DFT results

[MEAM (force field)] NiPd (space group #129), (2+2) SL: GH = 65.57 GPa, polycrystalline Young's modulus (Hill) = 176.2 GPa, polycrystalline Poisson's ratio ν (Hill average) = 0.344, longitudinal sound velocity vl (polycrystalline) = 5.098 km/s, shear sound speed (polycrystalline) = 2.490 km/s, θD^el = 354.5 K
[SevenNet-l3i5 (machine-learned potential)] ordered Y2Al0.5In0.5N3 (space group #47), (1+1) SL: GH = 79.91 GPa, polycrystalline Young's modulus (Hill) = 205.3 GPa
[GFN1-xTB (tight binding)] In4AlGaN6 (space group #6), (1+1) SL: GH = 34.26 GPa, polycrystalline Young's modulus (Hill) = 90.28 GPa
[MEAM (force field)] MnFeNi2 (space group I4/mmm) (remark: doubtful: it relaxed to a cell whose proportions differ from the given one's by over 8%): GH = 63.99 GPa, polycrystalline Young's modulus (Hill) = 171.3 GPa, max. Γ phonon freq. (computed cell) = 267.8 1/cm, polycrystalline Poisson's ratio ν (Hill average) = 0.338, longitudinal sound velocity vl (polycrystalline) = 5.657 km/s, shear sound speed (polycrystalline) = 2.797 km/s
[Stillinger-Weber (force field)] ordered Cd0.25Hg0.25Zn0.5Se0.5Te0.5 (space group #25), (1+1) SL: GH = 23.04 GPa, polycrystalline Young's modulus (Hill) = 60.71 GPa
[PET-MAD-S 1.6 (machine-learned potential)] YAgMg (space group #194): GH = 18.40 GPa, polycrystalline Young's modulus (Hill) = 49.47 GPa, max. Γ phonon freq. (computed cell) = 257.2 1/cm, polycrystalline Poisson's ratio ν (Hill average) = 0.344, longitudinal sound velocity vl (polycrystalline) = 3.829 km/s, shear sound speed (polycrystalline) = 1.867 km/s
[PET-OMat-S+D3(BJ) (machine-learned potential)] NaAgIn2Se4 (space group #82), (1+1) SL: GH = 8.46 GPa, polycrystalline Young's modulus (Hill) = 23.68 GPa, max. Γ phonon freq. (computed cell) = 215.5 1/cm, polycrystalline Poisson's ratio ν (Hill average) = 0.399, longitudinal sound velocity vl (polycrystalline) = 3.217 km/s, shear sound speed (polycrystalline) = 1.321 km/s
[EAM (force field)] CoPtCu2 (space group #99): GH = 50.77 GPa, polycrystalline Young's modulus (Hill) = 136.8 GPa, single-crystal elastic constant C11 = 223.7 GPa, single-crystal elastic constant C12 = 91.91 GPa, single-crystal elastic constant C13 = 134.1 GPa, single-crystal elastic constant C33 = 178.8 GPa